{"compound": "ZnInGaO4", "space_group": "R3m", "system": "Hf on Zn's site, ordered model, charge +2, no free-carrier scattering, 1e20 defects/cm³, averaged over directions", "method": "HSE06 (partly with r²SCAN force constants) + T-matrix and Boltzmann transport", "remark": "the same calculation in r2SCAN missed its lab check on dopants that give free carriers; the defect's scattering is probably a little low; the real, disordered material conducts heat much less well; probably a little high, from the phonon mesh", "reduction in lattice thermal conductivity at room temperature [%]": 22, "Δ(1/κ) at room temperature [m K/kW]": 11}
{"compound": "4H-SiC", "space_group": "P63mc", "system": "interstitial O, 4H polytype, charge -2, no free-carrier scattering, 1e20 defects/cm³, averaged over directions", "method": "PBEsol (partly with r²SCAN force constants) + T-matrix and Boltzmann transport", "remark": "the same calculation in r2SCAN missed its lab check on dopants that give free carriers; the defect's scattering is probably a little low", "reduction in lattice thermal conductivity at room temperature [%]": 40, "Δ(1/κ) at room temperature [m K/kW]": 1.6}
{"compound": "cubic BAs", "system": "boron-site germanium, charge +1, no free-carrier scattering, 1e20 defects/cm³", "method": "PBEsol (partly with r²SCAN force constants) + T-matrix and Boltzmann transport", "remark": "the same calculation in r2SCAN missed its lab check on dopants that give free carriers; from a small supercell, whose images affect the defect strongly", "reduction in lattice thermal conductivity at room temperature [%]": 85, "Δ(1/κ) at room temperature [m K/kW]": 4.4}
{"compound": "AlN", "system": "interstitial oxygen atom, neutral, 1e20 defects/cm³, averaged over directions", "method": "r²SCAN + T-matrix and Boltzmann transport", "remark": "this method missed its lab check", "reduction in lattice thermal conductivity at room temperature [%]": 44, "Δ(1/κ) at room temperature [m K/kW]": 2.3}
{"compound": "beta-Si3N4", "space_group": "P63/m", "system": "silicon-site lithium, charge -3, no free-carrier scattering, 1e20 defects/cm³, averaged over directions", "method": "PBEsol (partly with r²SCAN force constants) + T-matrix and Boltzmann transport", "remark": "the same calculation in r2SCAN missed its lab check on dopants that give free carriers; the defect's scattering is probably a little low; this method makes the pure crystal's conductivity far too high; a defect's relative effect may be much too large", "reduction in lattice thermal conductivity at room temperature [%]": 49}
{"compound": "wurtzite GaN", "space_group": "P63mc", "system": "Cd on Ga's site, charge -1, no free-carrier scattering, 1e20 defects/cm³, averaged over directions", "method": "r²SCAN + T-matrix and Boltzmann transport", "remark": "this method missed its lab check on dopants that give free carriers; the defect's scattering is probably a little low", "reduction in lattice thermal conductivity at room temperature [%]": 49, "Δ(1/κ) at room temperature [m K/kW]": 4.1}
{"compound": "zinc-blende AlP", "space_group": "F-43m", "system": "aluminum vacancies, charge -3, no free-carrier scattering, 1e20 defects/cm³", "method": "PBEsol (partly with r²SCAN force constants) + T-matrix and Boltzmann transport", "remark": "the same calculation in r2SCAN missed its lab check on dopants that give free carriers; the defect's scattering is probably a little low; the change in the bonds probably reaches beyond the atoms calculated; a lower structure may have been missed; this charge state may not be the stable one", "reduction in lattice thermal conductivity at room temperature [%]": 57, "Δ(1/κ) at room temperature [m K/kW]": 16}
{"compound": "corundum (Al2O3)", "system": "oxygen-site silicon, charge +4, Si relaxed off the site, like an interstitial beside a vacancy, no free-carrier scattering, 1e20 defects/cm³, averaged over directions", "method": "r²SCAN + T-matrix and Boltzmann transport", "remark": "this method missed its lab check on dopants that give free carriers; the defect's scattering is probably a little low", "reduction in lattice thermal conductivity at room temperature [%]": 36, "Δ(1/κ) at room temperature [m K/kW]": 14}
{"compound": "α-Ga2O3", "system": "oxygen vacancies, neutral, 1e20 defects/cm³, averaged over directions", "method": "HSE06 (partly with r²SCAN force constants) + T-matrix and Boltzmann transport", "remark": "the same calculation in r2SCAN missed its lab check; may not be converged in the phonon mesh; the change in the bonds probably reaches beyond the atoms calculated; a lower structure may have been missed; this charge state may not be the stable one", "reduction in lattice thermal conductivity at room temperature [%]": 13, "Δ(1/κ) at room temperature [m K/kW]": 10}
{"compound": "zinc-blende GaSb", "space_group": "F-43m", "system": "P on Sb's site, neutral, 1e20 defects/cm³", "method": "r²SCAN + T-matrix and Boltzmann transport", "remark": "this method missed its lab check", "reduction in lattice thermal conductivity at room temperature [%]": 28, "Δ(1/κ) at room temperature [m K/kW]": 11}
{"compound": "GaP", "system": "phosphorus-site boron, charge -2, no free-carrier scattering, 1e20 defects/cm³", "method": "r²SCAN + T-matrix and Boltzmann transport", "remark": "this method missed its lab check on dopants that give free carriers; the defect's scattering is probably a little low", "reduction in lattice thermal conductivity at room temperature [%]": 21, "Δ(1/κ) at room temperature [m K/kW]": 2.5}
{"compound": "InP", "system": "indium-site gold, neutral, 2 unpaired electrons, 1e20 defects/cm³", "method": "r²SCAN + T-matrix and Boltzmann transport", "remark": "this method missed its lab check; leaves out scattering by the defect's spin or reorientation; sensitive to a small gap between the defect's levels", "reduction in lattice thermal conductivity at room temperature [%]": 80, "Δ(1/κ) at room temperature [m K/kW]": 63}